First-principles data

r2SCAN predicts that P-doped InGaZnO<sub>4</sub> (R3m, 11.1% of Zn sites substituted, 1.4×10²¹ cm⁻³) (crystal with Ga and Zn in separate layers, periodic array of neutral dopants, at the undoped r2SCAN lattice, site symmetry m, no spin-orbit coupling) (remark: not checked against measurements; the host is distorted throughout the cell; another form is close in energy, and other methods may prefer it; the valence band edge is ill-defined) has a calculated P p gap-level centroid, E − E<sub>VBM</sub> of 1.26 eV, a calculated P-p impurity band bottom relative to E<sub>V</sub> of 1.10 eV, a calculated top of the P p level in the gap, above the valence band edge of 1.32 eV, an occupancy of the P p level in the band gap of 100 % and a P-projected weight of the P p-derived gap state of 30 %.